| Compound | Theory | Remark | Result |
|---|---|---|---|
| orthorhombic Sr3P4(110)/cubic BaO(100) | r²SCAN+rVV10 with HSE06 band edges | - | valence offset (film less substrate) 1.45 eV; conduction offset (film less substrate) -0.280 eV |
| bilayer of RhTe2 | r²SCAN+rVV10 | this method failed a lab check: work of separation | work of separation 0.820 J/m² |
| hexagonal GaN(10-10)/rhombohedral ZnPtF6(01-12) | r²SCAN+rVV10 with HSE06 band edges | - | valence offset (film less substrate) 1.64 eV; conduction offset (film less substrate) 0.572 eV |
| P-6m2 WC(10-10) on F-43m AlSb(110) | r²SCAN+rVV10 | - | shortest distance across 1.95 Å; interface dipole 1.39 eV |